Relaxed structures from a DFT study of AlCl3 adsorbed on Al/Sc-terminated Al3Sc(111) precovered with 3.0 (Cp) per nm²

They can include metastable forms and reference structures, such as a clean host or a free molecule. Learned potentials proposed many of the starting structures, and made any amorphous part.

A slab (Al85C30Cl3H30Sc28), relaxed in rev-vdW-DF2 with the first 56 atoms held:
176
Lattice="15.3199 0 0 -7.66 13.2674 0 0 0 25" pbc="T T F"
Sc 0 0 6
Al 7.66 0 6
Al 2.736 0.948 6
Al 10.396 0.948 6
Sc 5.471 1.895 6
Al 13.131 1.895 6
Al 0.547 2.843 6
Al 8.207 2.843 6
Al 3.283 3.791 6
Sc 10.943 3.791 6
Al -1.641 4.738 6
Al 6.019 4.738 6
Sc 1.094 5.686 6
Al 8.754 5.686 6
Al -3.83 6.634 6
Al 3.83 6.634 6
Al -1.094 7.581 6
Sc 6.566 7.581 6
Al 1.641 8.529 6
Al 9.301 8.529 6
Sc -3.283 9.477 6
Al 4.377 9.477 6
Al -0.547 10.424 6
Al 7.113 10.424 6
Al -5.471 11.372 6
Sc 2.189 11.372 6
Al -2.736 12.32 6
Al 4.924 12.32 6
Al 6.019 0.316 8.364
Al 13.678 0.316 8.364
Al 1.094 1.264 8.364
Sc 8.754 1.264 8.364
Al 3.83 2.211 8.364
Al 11.49 2.211 8.364
Sc -1.094 3.159 8.364
Al 6.566 3.159 8.364
Al 1.641 4.107 8.364
Al 9.301 4.107 8.364
Sc 4.377 5.054 8.364
Al 12.037 5.054 8.364
Al -0.547 6.002 8.364
Al 7.113 6.002 8.364
Al 2.189 6.95 8.364
Sc 9.848 6.95 8.364
Al -2.736 7.897 8.364
Al 4.924 7.897 8.364
Sc 0 8.845 8.364
Al 7.66 8.845 8.364
Al -4.924 9.793 8.364
Al 2.736 9.793 8.364
Al -2.189 10.74 8.364
Sc 5.471 10.74 8.364
Al 0.547 11.688 8.364
Al 8.207 11.688 8.364
Sc -4.377 12.636 8.364
Al 3.283 12.636 8.364
Sc 12.005 0.628 10.721
Sc 2.155 2.544 10.703
Al -0.022 4.43 10.748
Sc 7.684 4.434 10.692
Al 8.16 7.301 10.738
Sc 3.303 8.191 10.729
Sc 8.787 10.138 10.717
Sc -1.085 11.977 10.694
Al 4.393 0.664 10.78
Al -0.575 1.589 10.815
Al 7.073 1.577 10.76
Al 9.829 2.558 10.785
Al 4.939 3.449 10.802
Al 12.557 3.493 10.777
Al 2.746 5.346 10.754
Al 10.41 5.386 10.813
Sc -2.166 6.323 10.76
Al 5.5 6.294 10.833
Al 0.532 7.321 10.834
Al -4.346 8.249 10.794
Al -1.663 9.167 10.812
Al 6.037 9.174 10.809
Al 1.112 10.113 10.828
Al -3.803 11.087 10.836
Al 3.807 11.064 10.768
Al 6.593 12.026 10.789
Al 1.609 12.947 10.825
Al -6.036 13.007 10.768
Al 10.273 1.037 13.033
Al 0.462 2.918 13.032
Al 8.704 5.821 12.986
Al 3.831 6.496 13.045
Al 9.251 8.476 13.035
Al 4.405 9.571 13.017
Al -5.478 11.555 13.017
Al 4.974 12.265 13.011
Al 7.537 0.105 13.118
Al 2.881 0.987 13.119
Al 13.049 2.004 13.07
Al 8.011 2.751 13.073
Al 3.396 3.697 13.14
Al -3.849 6.726 13.052
Al -0.554 10.34 13.098
Al 7.094 10.483 13.098
Al -2.7 12.498 13.099
Al 5.988 4.579 13.156
Al -1.621 4.691 13.173
Sc 1.12 5.668 13.178
Al 1.637 8.515 13.168
Al -1.071 7.562 13.411
Sc 10.795 3.862 13.486
Sc 2.183 11.435 13.531
Sc -0.034 0.111 13.567
Sc 6.471 7.601 13.604
Sc -3.385 9.548 13.588
Sc 5.44 1.873 14.474
C 9.835 5.167 15.43
H 9.308 6.117 15.418
H -4.699 11.926 15.443
H 8.159 3.691 15.464
C 9.229 3.882 15.5
H 9.242 9.618 15.51
C -4.27 10.931 15.51
C 0.126 1.622 15.614
C -4.996 9.707 15.571
C 3 12.585 15.642
H 8.62 0.246 15.741
H 11.328 0.176 15.663
C 14.157 1.012 15.662
H 13.207 1.537 15.707
H 0.321 2.694 15.662
C 11.229 5.002 15.663
Cl 1.807 5.281 15.692
H 4.452 6.059 15.708
C 5.269 6.778 15.682
C 5.121 8.192 15.679
H 4.167 8.709 15.683
C 3.403 11.226 15.733
C 1.577 12.619 15.699
C 1.09 0.592 15.781
C 10.245 2.931 15.787
H 11.965 5.787 15.802
Al -0.134 6.446 15.828
C 2.242 10.424 15.824
C -2.903 10.643 15.783
H 4.424 10.868 15.813
C 1.112 11.284 15.807
H 2.158 0.753 15.874
C 11.472 3.625 15.895
C 6.649 6.486 15.857
C -4.077 8.674 15.894
C 6.406 8.771 15.867
H -2.114 11.381 15.896
C -7.255 12.623 15.927
C 6.675 12.887 15.862
H 10.083 1.879 15.993
H 7.08 5.5 15.994
C 7.345 7.717 15.979
C -2.793 9.25 16.029
H 2.197 9.355 16.006
H 6.622 9.831 15.99
H 0.085 10.961 15.956
H 5.882 12.168 16.036
H -4.331 7.636 16.089
H 12.432 3.225 16.197
H 8.399 7.829 16.221
H 8.516 11.663 16.157
H -1.887 8.745 16.35
H 3.896 0.074 16.648
C 4.587 0.91 16.616
C 4.253 2.29 16.613
H 3.252 2.717 16.603
C 5.997 0.796 16.673
C 6.54 2.102 16.712
C 5.463 3.028 16.671
H 5.538 4.11 16.731
H -1.096 13.138 16.743
H 7.592 2.342 16.835
Cl -1.225 5.095 17.116
Cl 0.346 8.104 17.138

A slab (Al85C30Cl3H30Sc28), relaxed in rev-vdW-DF2 with the first 56 atoms held:
176
Lattice="15.3199 0 0 -7.66 13.2674 0 0 0 25" pbc="T T F"
Sc 0 0 6
Al 7.66 0 6
Al 2.736 0.948 6
Al 10.396 0.948 6
Sc 5.471 1.895 6
Al 13.131 1.895 6
Al 0.547 2.843 6
Al 8.207 2.843 6
Al 3.283 3.791 6
Sc 10.943 3.791 6
Al -1.641 4.738 6
Al 6.019 4.738 6
Sc 1.094 5.686 6
Al 8.754 5.686 6
Al -3.83 6.634 6
Al 3.83 6.634 6
Al -1.094 7.581 6
Sc 6.566 7.581 6
Al 1.641 8.529 6
Al 9.301 8.529 6
Sc -3.283 9.477 6
Al 4.377 9.477 6
Al -0.547 10.424 6
Al 7.113 10.424 6
Al -5.471 11.372 6
Sc 2.189 11.372 6
Al -2.736 12.32 6
Al 4.924 12.32 6
Al 6.019 0.316 8.364
Al 13.678 0.316 8.364
Al 1.094 1.264 8.364
Sc 8.754 1.264 8.364
Al 3.83 2.211 8.364
Al 11.49 2.211 8.364
Sc -1.094 3.159 8.364
Al 6.566 3.159 8.364
Al 1.641 4.107 8.364
Al 9.301 4.107 8.364
Sc 4.377 5.054 8.364
Al 12.037 5.054 8.364
Al -0.547 6.002 8.364
Al 7.113 6.002 8.364
Al 2.189 6.95 8.364
Sc 9.848 6.95 8.364
Al -2.736 7.897 8.364
Al 4.924 7.897 8.364
Sc 0 8.845 8.364
Al 7.66 8.845 8.364
Al -4.924 9.793 8.364
Al 2.736 9.793 8.364
Al -2.189 10.74 8.364
Sc 5.471 10.74 8.364
Al 0.547 11.688 8.364
Al 8.207 11.688 8.364
Sc -4.377 12.636 8.364
Al 3.283 12.636 8.364
Sc 11.99 0.637 10.713
Al 7.075 1.61 10.723
Sc 2.18 2.524 10.719
Al -0.007 4.421 10.738
Sc 7.697 4.473 10.695
Sc -2.161 6.311 10.749
Sc 3.288 8.198 10.714
Sc 8.754 10.14 10.7
Sc -1.078 11.978 10.69
Al 4.421 0.628 10.844
Al -0.557 1.559 10.776
Al 9.829 2.58 10.775
Al 4.957 3.452 10.803
Al 12.571 3.486 10.791
Al 2.765 5.353 10.766
Al 10.43 5.41 10.826
Al 5.488 6.308 10.837
Al 0.522 7.317 10.849
Al 8.206 7.325 10.804
Al -4.343 8.249 10.818
Al -1.694 9.161 10.777
Al 6.015 9.163 10.801
Al 1.093 10.107 10.841
Al -3.796 11.058 10.839
Al 3.798 11.066 10.766
Al 6.571 12.045 10.778
Al 1.598 12.944 10.805
Al -5.985 12.957 10.866
Al 7.449 0.167 13.023
Al 10.247 1.016 12.993
Al 13.121 1.935 13.043
Al 0.439 2.849 13.006
Al 8.792 5.843 13.032
Al 4.349 9.584 13.036
Al 7.05 10.49 13.002
Al 2.896 0.959 13.14
Al 8.041 2.793 13.068
Al 3.415 3.749 13.101
Al -1.602 4.676 13.103
Al 6.007 4.686 13.141
Al 3.819 6.545 13.101
Al -3.794 6.813 13.145
Al 9.438 8.585 13.145
Al -0.687 10.295 13.084
Al -5.34 11.344 13.135
Al 4.923 12.273 13.051
Sc 1.109 5.629 13.16
Al 1.646 8.484 13.2
Al -2.729 12.351 13.262
Sc 0.01 0.029 13.535
Sc 10.869 3.818 13.465
Al -1.092 7.541 13.494
Sc 6.528 7.65 13.523
Sc 2.093 11.446 13.463
Sc 5.422 2.002 14.361
Sc -3.281 9.541 14.379
C 0.714 12.147 15.449
H -0.298 12.548 15.411
C 1.911 12.918 15.518
H 9.601 0.731 15.566
C 9.748 3.175 15.648
C 9.803 4.591 15.614
Cl 1.54 4.831 15.631
C 5.607 8.725 15.638
C 1.264 0.336 15.704
C 0.266 1.346 15.693
H 8.842 2.581 15.728
C 11.082 2.686 15.709
C 11.958 3.799 15.735
C 11.173 4.976 15.668
H 8.946 5.255 15.693
C 5.289 7.343 15.731
C 7.022 8.859 15.68
H 4.902 9.55 15.682
H 7.568 9.795 15.738
C 1.058 10.79 15.66
H 2.336 0.498 15.757
C 14.319 0.701 15.768
H 0.438 2.419 15.769
H 11.559 5.986 15.762
Al 0.103 6.595 15.835
C 6.514 6.625 15.828
H 4.286 6.932 15.85
C 7.581 7.561 15.81
H 0.366 9.965 15.784
C 2.463 10.714 15.837
C 2.991 12.028 15.759
C -7.044 12.341 15.778
C 6.878 12.568 15.829
H 13.365 1.204 15.889
H 11.374 1.65 15.852
H 13.032 3.77 15.893
H -6.543 11.386 15.89
H 4.021 12.319 15.946
H 6.608 5.557 15.987
H 8.637 7.343 15.952
H 6.12 11.802 15.974
H 2.992 9.805 16.102
H 4.601 4.458 16.262
H -4.443 11.815 16.255
C 4.952 3.434 16.367
C -3.94 10.861 16.373
H 3.032 2.322 16.473
C 4.118 2.295 16.471
C 6.297 3.001 16.479
H 7.177 3.638 16.5
H 9.687 9.4 16.529
C -4.564 9.594 16.509
C -2.539 10.672 16.47
H -1.784 11.452 16.455
C 4.945 1.155 16.642
C 6.296 1.593 16.647
C -3.547 8.624 16.687
C -2.295 9.29 16.666
H 4.609 0.134 16.801
H 7.171 0.97 16.818
H -3.69 7.568 16.892
H -1.329 8.834 16.862
Cl 1.389 7.873 17.022
Cl -1.362 5.883 17.244

A slab (Al85C30Cl3H30Sc28), relaxed in rev-vdW-DF2 with the first 56 atoms held:
176
Lattice="15.3199 0 0 -7.66 13.2674 0 0 0 25" pbc="T T F"
Sc 0 0 6
Al 7.66 0 6
Al 2.736 0.948 6
Al 10.396 0.948 6
Sc 5.471 1.895 6
Al 13.131 1.895 6
Al 0.547 2.843 6
Al 8.207 2.843 6
Al 3.283 3.791 6
Sc 10.943 3.791 6
Al -1.641 4.738 6
Al 6.019 4.738 6
Sc 1.094 5.686 6
Al 8.754 5.686 6
Al -3.83 6.634 6
Al 3.83 6.634 6
Al -1.094 7.581 6
Sc 6.566 7.581 6
Al 1.641 8.529 6
Al 9.301 8.529 6
Sc -3.283 9.477 6
Al 4.377 9.477 6
Al -0.547 10.424 6
Al 7.113 10.424 6
Al -5.471 11.372 6
Sc 2.189 11.372 6
Al -2.736 12.32 6
Al 4.924 12.32 6
Al 6.019 0.316 8.364
Al 13.678 0.316 8.364
Al 1.094 1.264 8.364
Sc 8.754 1.264 8.364
Al 3.83 2.211 8.364
Al 11.49 2.211 8.364
Sc -1.094 3.159 8.364
Al 6.566 3.159 8.364
Al 1.641 4.107 8.364
Al 9.301 4.107 8.364
Sc 4.377 5.054 8.364
Al 12.037 5.054 8.364
Al -0.547 6.002 8.364
Al 7.113 6.002 8.364
Al 2.189 6.95 8.364
Sc 9.848 6.95 8.364
Al -2.736 7.897 8.364
Al 4.924 7.897 8.364
Sc 0 8.845 8.364
Al 7.66 8.845 8.364
Al -4.924 9.793 8.364
Al 2.736 9.793 8.364
Al -2.189 10.74 8.364
Sc 5.471 10.74 8.364
Al 0.547 11.688 8.364
Al 8.207 11.688 8.364
Sc -4.377 12.636 8.364
Al 3.283 12.636 8.364
Sc 12.06 0.648 10.693
Sc 2.192 2.527 10.701
Sc 7.671 4.4 10.725
Sc -2.178 6.341 10.734
Sc 3.305 8.206 10.69
Al 3.796 11.081 10.737
Sc -1.118 12.011 10.685
Al 4.37 0.649 10.813
Al -0.535 1.568 10.803
Al 7.116 1.554 10.813
Al 9.879 2.515 10.821
Al 4.933 3.461 10.794
Al 12.554 3.498 10.761
Al 0.013 4.434 10.8
Al 2.697 5.376 10.755
Al 10.393 5.383 10.834
Al 5.492 6.339 10.785
Al 0.578 7.284 10.821
Al 8.193 7.283 10.789
Al -4.398 8.207 10.768
Al -1.614 9.19 10.758
Al 6.015 9.173 10.835
Al 1.129 10.142 10.806
Sc 8.762 10.115 10.77
Al -3.86 11.094 10.79
Al 6.576 12.033 10.828
Al 1.661 12.945 10.817
Al -6.048 12.956 10.813
Al 13.117 1.994 13.012
Al 8.259 2.744 13.046
Al 3.293 3.857 13.034
Al -1.627 4.67 13.032
Al 5.963 4.783 13.037
Al 3.783 6.557 12.989
Al 2.672 0.878 13.114
Al 0.501 2.838 13.061
Al 8.722 5.803 13.082
Al -3.864 6.734 13.098
Al -1.029 7.693 13.051
Al 4.198 9.655 13.063
Al -0.429 10.476 13.113
Al 7.042 10.491 13.075
Al -2.793 12.34 13.06
Al 4.722 12.263 13.09
Al 0.104 13.214 13.11
Al 10.36 0.87 13.184
Al 9.339 8.498 13.204
Al 1.647 8.678 13.15
Sc -3.24 9.512 13.162
Al -5.46 11.366 13.387
Sc 5.463 1.921 13.496
Sc 6.441 7.639 13.528
Sc 10.909 3.861 13.589
Sc 1.05 5.715 13.596
Sc 15.196 0.018 13.689
Sc 2.082 11.405 14.424
H 3.742 7.538 15.432
H 12.632 0.928 15.515
C 4.821 7.635 15.488
C 5.517 8.873 15.532
H 5.042 9.849 15.527
C 13.652 0.561 15.618
C 5.546 0.74 15.706
C 4.346 1.501 15.716
C 6.637 1.647 15.71
C 4.69 2.872 15.717
C 6.109 2.967 15.703
C 11.669 4.968 15.75
C 10.258 5.121 15.705
H 9.753 6.082 15.734
Cl -2.386 9.51 15.673
H 3.353 1.081 15.825
C -0.493 1.338 15.826
H 7.687 1.379 15.792
H 3.995 3.7 15.819
C 9.672 3.831 15.795
H 6.683 3.884 15.798
H -1.026 4.528 15.822
C 1.21 4.559 15.837
C -0.105 5.094 15.764
H -2.94 5.788 15.82
C -0.011 6.511 15.763
C 5.76 6.601 15.754
C 1.366 6.851 15.841
H -0.845 7.208 15.834
C 6.882 8.603 15.8
Al -4.522 10.23 15.795
H 5.663 11.626 15.774
C 6.353 12.461 15.77
H -2.072 12.928 15.818
H -0.44 2.42 15.858
C 10.721 2.881 15.905
H 1.476 3.509 15.941
H 8.613 3.617 15.888
C 11.95 3.581 15.882
C 2.114 5.648 15.895
H 5.519 5.551 15.886
C 7.027 7.199 15.946
H 1.762 7.856 15.946
H 12.921 3.13 16.043
H 3.186 5.577 16.05
H 7.659 9.334 15.991
C 0.578 0.455 16.09
H 10.606 1.811 16.051
C 7.735 12.396 16.057
H 7.937 6.689 16.243
H 8.292 11.505 16.326
H 1.586 0.731 16.374
H 0.484 9.486 16.417
H -0.392 11.998 16.381
C 1.117 10.366 16.478
C 0.649 11.701 16.454
C 1.765 12.559 16.612
H 9.388 0.374 16.697
C 2.525 10.396 16.653
C 2.928 11.755 16.734
H 3.177 9.533 16.771
H 3.933 12.12 16.926
Cl 9.931 8.617 16.956
Cl -4.373 11.899 17.159

A slab (Al85C30Cl3H30Sc28), relaxed in rev-vdW-DF2 with the first 56 atoms held:
176
Lattice="15.3199 0 0 -7.66 13.2674 0 0 0 25" pbc="T T F"
Sc 0 0 6
Al 7.66 0 6
Al 2.736 0.948 6
Al 10.396 0.948 6
Sc 5.471 1.895 6
Al 13.131 1.895 6
Al 0.547 2.843 6
Al 8.207 2.843 6
Al 3.283 3.791 6
Sc 10.943 3.791 6
Al -1.641 4.738 6
Al 6.019 4.738 6
Sc 1.094 5.686 6
Al 8.754 5.686 6
Al -3.83 6.634 6
Al 3.83 6.634 6
Al -1.094 7.581 6
Sc 6.566 7.581 6
Al 1.641 8.529 6
Al 9.301 8.529 6
Sc -3.283 9.477 6
Al 4.377 9.477 6
Al -0.547 10.424 6
Al 7.113 10.424 6
Al -5.471 11.372 6
Sc 2.189 11.372 6
Al -2.736 12.32 6
Al 4.924 12.32 6
Al 6.019 0.316 8.364
Al 13.678 0.316 8.364
Al 1.094 1.264 8.364
Sc 8.754 1.264 8.364
Al 3.83 2.211 8.364
Al 11.49 2.211 8.364
Sc -1.094 3.159 8.364
Al 6.566 3.159 8.364
Al 1.641 4.107 8.364
Al 9.301 4.107 8.364
Sc 4.377 5.054 8.364
Al 12.037 5.054 8.364
Al -0.547 6.002 8.364
Al 7.113 6.002 8.364
Al 2.189 6.95 8.364
Sc 9.848 6.95 8.364
Al -2.736 7.897 8.364
Al 4.924 7.897 8.364
Sc 0 8.845 8.364
Al 7.66 8.845 8.364
Al -4.924 9.793 8.364
Al 2.736 9.793 8.364
Al -2.189 10.74 8.364
Sc 5.471 10.74 8.364
Al 0.547 11.688 8.364
Al 8.207 11.688 8.364
Sc -4.377 12.636 8.364
Al 3.283 12.636 8.364
Sc 12.001 0.616 10.716
Sc 2.178 2.543 10.668
Sc 7.678 4.446 10.688
Sc -2.181 6.285 10.715
Sc 3.294 8.206 10.718
Sc -1.119 11.991 10.706
Al 4.359 0.693 10.792
Al -0.556 1.554 10.776
Al 7.077 1.592 10.798
Al 9.838 2.556 10.799
Al 4.944 3.449 10.762
Al 12.578 3.433 10.825
Al 0.03 4.406 10.798
Al 2.741 5.351 10.817
Al 10.411 5.377 10.81
Al 5.48 6.302 10.751
Al 0.544 7.252 10.796
Al 8.23 7.276 10.754
Al -4.37 8.247 10.781
Al -1.674 9.157 10.773
Al 6.02 9.213 10.825
Al 1.118 10.129 10.76
Sc 8.751 10.105 10.777
Al 3.837 11.064 10.849
Al 6.598 12.038 10.822
Al 1.608 12.947 10.823
Al -6.059 12.992 10.821
Al -3.867 11.107 10.87
Al 10.3 1.018 13.032
Al -1.557 4.619 13.032
Al 3.89 6.556 13.047
Al 1.574 8.563 13.023
Al -0.507 10.355 12.98
Al 7.545 0.118 13.105
Al 13.24 1.776 13.141
Al 0.505 2.692 13.077
Al 8.144 2.803 13.118
Al 3.413 3.702 13.07
Al 5.984 4.641 13.081
Al 8.784 5.744 13.059
Al -3.854 6.736 13.057
Al -1.087 7.621 13.065
Al -5.628 11.548 13.122
Al -2.756 12.576 13.087
Al 2.746 0.992 13.245
Sc 6.561 7.538 13.177
Al 9.296 8.451 13.154
Al 4.421 9.467 13.156
Al 5.096 12.295 13.159
Sc 10.973 3.845 13.514
Sc 1.13 5.682 13.5
Sc -3.27 9.602 13.457
Al 7.136 10.407 13.523
Sc 2.169 11.415 13.483
Sc 5.522 1.989 14.326
Sc 0.038 0.032 14.433
C -3.405 11.168 15.432
H -3.577 12.242 15.431
C -2.138 10.528 15.533
C 11.401 5.19 15.633
C -4.41 10.177 15.604
H -1.19 11.048 15.575
C 1.039 12.086 15.648
C 2.306 12.735 15.63
H 10.125 0.54 15.71
H 2.655 3.88 15.706
C 12.249 4.053 15.684
C 1.999 4.745 15.664
C 10.052 4.741 15.718
C 2.412 6.109 15.654
H -3.584 6.223 15.688
H 3.437 6.469 15.745
Cl 6.231 6.76 15.669
C 1.243 6.912 15.732
H -5.473 10.361 15.718
C 2.666 10.467 15.749
C 1.268 10.688 15.731
C 3.308 11.734 15.695
H 0.077 12.587 15.725
C 11.431 2.897 15.79
C 10.077 3.326 15.819
H -1.99 4.076 15.767
C 0.585 4.713 15.755
H 9.178 5.383 15.829
C 0.113 6.051 15.785
C -3.761 8.935 15.83
C -2.364 9.147 15.783
H 4.377 11.89 15.794
H 11.79 1.879 15.93
H -0.014 3.817 15.867
H -0.921 6.352 15.935
H 1.229 7.99 15.852
Al 6.992 8.891 15.876
H 3.171 9.519 15.917
H 0.505 9.927 15.865
H 9.211 2.69 15.967
H -1.594 8.408 15.988
H -4.28 8.021 16.093
H 7.248 3.916 16.241
H 1.391 2.209 16.289
C 6.521 3.114 16.336
C 0.822 1.294 16.413
C 5.119 3.292 16.416
H 4.614 4.253 16.396
C -0.588 1.196 16.534
H 7.777 1.27 16.505
C 6.793 1.729 16.467
H 14.027 2.022 16.531
H -5.241 12.997 16.531
C -6.296 13.257 16.535
C 5.559 1.049 16.626
C 4.521 2.017 16.595
H 3.464 1.817 16.742
C 7.952 12.354 16.738
C 6.745 13.098 16.732
H -2.222 13.251 16.812
H 5.758 12.692 16.93
H 8.045 11.293 16.952
Cl 8.664 8.491 17.19
Cl 5.525 9.796 17.174

A slab (Al85C30Cl3H30Sc28), relaxed in rev-vdW-DF2 with the first 56 atoms held:
176
Lattice="15.3199 0 0 -7.66 13.2674 0 0 0 25" pbc="T T F"
Sc 0 0 6
Al 7.66 0 6
Al 2.736 0.948 6
Al 10.396 0.948 6
Sc 5.471 1.895 6
Al 13.131 1.895 6
Al 0.547 2.843 6
Al 8.207 2.843 6
Al 3.283 3.791 6
Sc 10.943 3.791 6
Al -1.641 4.738 6
Al 6.019 4.738 6
Sc 1.094 5.686 6
Al 8.754 5.686 6
Al -3.83 6.634 6
Al 3.83 6.634 6
Al -1.094 7.581 6
Sc 6.566 7.581 6
Al 1.641 8.529 6
Al 9.301 8.529 6
Sc -3.283 9.477 6
Al 4.377 9.477 6
Al -0.547 10.424 6
Al 7.113 10.424 6
Al -5.471 11.372 6
Sc 2.189 11.372 6
Al -2.736 12.32 6
Al 4.924 12.32 6
Al 6.019 0.316 8.364
Al 13.678 0.316 8.364
Al 1.094 1.264 8.364
Sc 8.754 1.264 8.364
Al 3.83 2.211 8.364
Al 11.49 2.211 8.364
Sc -1.094 3.159 8.364
Al 6.566 3.159 8.364
Al 1.641 4.107 8.364
Al 9.301 4.107 8.364
Sc 4.377 5.054 8.364
Al 12.037 5.054 8.364
Al -0.547 6.002 8.364
Al 7.113 6.002 8.364
Al 2.189 6.95 8.364
Sc 9.848 6.95 8.364
Al -2.736 7.897 8.364
Al 4.924 7.897 8.364
Sc 0 8.845 8.364
Al 7.66 8.845 8.364
Al -4.924 9.793 8.364
Al 2.736 9.793 8.364
Al -2.189 10.74 8.364
Sc 5.471 10.74 8.364
Al 0.547 11.688 8.364
Al 8.207 11.688 8.364
Sc -4.377 12.636 8.364
Al 3.283 12.636 8.364
Sc 12.028 0.633 10.675
Sc 2.205 2.552 10.689
Sc 7.663 4.425 10.724
Sc -2.185 6.283 10.717
Al 8.253 7.261 10.749
Sc 3.289 8.241 10.739
Sc 8.763 10.101 10.707
Sc -1.117 12.005 10.711
Al 4.359 0.665 10.826
Al -0.531 1.547 10.77
Al 7.104 1.578 10.809
Al 9.875 2.539 10.78
Al 12.59 3.443 10.815
Al 4.951 3.459 10.791
Al 0.039 4.411 10.799
Al 2.737 5.391 10.821
Al 10.4 5.368 10.814
Al 5.449 6.302 10.752
Al 0.537 7.24 10.798
Al -4.36 8.239 10.795
Al -1.664 9.152 10.817
Al 6.03 9.22 10.753
Al 1.089 10.114 10.817
Al -3.856 11.061 10.839
Al 3.849 11.079 10.846
Al 6.597 12.023 10.839
Al 1.654 12.921 10.783
Al -6.03 12.979 10.814
Al 10.361 0.926 13.046
Al 8.294 2.787 13.021
Al 3.377 3.816 13.026
Al -1.554 4.628 13.023
Sc 6.584 7.606 13.043
Al 1.539 8.494 13.039
Al 7.731 0.004 13.052
Al 13.255 1.79 13.093
Al 0.501 2.69 13.092
Al 5.994 4.84 13.142
Al 11.437 6.705 13.056
Al -1.098 7.604 13.122
Al 9.257 8.476 13.118
Al 4.522 9.499 13.122
Al -0.571 10.364 13.079
Al -5.601 11.526 13.109
Al -2.833 12.393 13.069
Al 5.065 12.354 13.141
Al 2.661 0.944 13.2
Al 8.735 5.753 13.153
Al 3.913 6.649 13.152
Al 7.135 10.471 13.297
Sc 10.98 3.81 13.497
Sc 5.544 1.925 13.623
Sc 1.126 5.651 13.587
Sc -3.341 9.538 13.648
Sc 2.214 11.312 13.556
Sc 15.305 0.015 14.406
C 12.336 3.93 15.612
C 11.481 5.062 15.634
H 3.075 8.925 15.647
C 2.695 9.945 15.639
H 7.899 1.114 15.741
C 6.903 1.546 15.744
C 11.527 2.765 15.713
C 6.595 2.933 15.715
H 2.681 3.683 15.662
H 7.307 3.756 15.709
H -1.902 3.958 15.67
C 0.599 4.455 15.744
C 2.012 4.539 15.664
H -3.502 6.09 15.719
C 1.332 10.34 15.727
C 3.496 11.116 15.734
H 11.896 1.746 15.806
C 10.176 3.184 15.821
H 0.041 3.526 15.784
C 10.143 4.601 15.766
C 2.377 5.911 15.787
H 0.479 9.674 15.802
C -4.742 9.949 15.757
H -5.81 10.16 15.755
C -3.702 10.923 15.761
H 4.58 11.122 15.785
H -3.86 11.998 15.756
C 5.691 0.829 15.899
C 5.191 3.068 15.868
H 9.267 5.228 15.921
C 0.085 5.768 15.898
H 3.391 6.297 15.881
C 1.184 6.664 15.931
H -1.989 8.065 15.91
C -4.165 8.676 15.898
C -2.466 10.267 15.895
C 1.291 11.748 15.865
C 2.628 12.232 15.868
C 4.629 1.77 15.975
H 9.328 2.536 16.01
H 4.673 4.016 15.976
H 10.604 7.748 16.025
H -1.495 10.736 16.024
H -2.051 13.024 16.046
H 2.929 13.263 16.037
H -0.953 6.027 16.097
C -2.737 8.852 16.055
H 0.396 12.334 16.051
H 3.584 1.531 16.158
H 1.121 7.724 16.151
C 6.381 13.09 16.547
C 0.723 0.941 16.605
C 14.636 1.108 16.553
H 14.097 2.049 16.592
H 7.286 11.044 16.639
C 7.418 12.124 16.594
C -6.664 12.818 16.631
H 5.314 12.89 16.57
H 1.454 1.743 16.673
H -5.684 12.364 16.739
Al -2.543 8.722 18.261
Cl -0.463 9.136 18.494
Cl -3.015 6.669 18.581
Cl -3.864 10.13 19.128
